Calculated properties

At the DFT-r2SCAN level, YZr (Cmcm) shows a density of states at the Fermi level of 1.01 per eV per atom.

According to DFT-r2SCAN, Rh2 Si2 Th1 (I4/mmm) has a ⟨q_Bader⟩(Th) of 1.86 e, a ⟨q_Bader⟩(Rh) of -0.96 e and a ⟨q_Bader⟩(Si) of 0.03 e.

At the DFT-r2SCAN level, Ag1 Gd1 S3 Sr1 (C2/m) shows an electron band mass of 0.48 m₀.

According to r2SCAN+rVV10, CaCeAg2Br8 (P2/m) has a shortest Ag–Br bond length of 2.74 angstrom, a shortest Ce–Br bond length of 2.79 angstrom and a shortest Ca–Br bond length of 2.81 angstrom.